Compound  Space group  Case  Method  Remark  Enthalpy of formation [eV atom⁻¹]  observed
boron arsenide (BAs)  P63/mmc, hexagonal  two-dimensional crystal, 1L nanosheet  PET-OMat-S (machine-learned potential)  doubtful: it includes the strain energy of another functional's geometry  0.37  -
D022 tantalum trialuminide  I4/mmm, tetragonal  -  LDA  doubtful: it includes the strain energy of another functional's geometry  -0.33  formation enthalpy = -26.1 kcal/mol (298 K)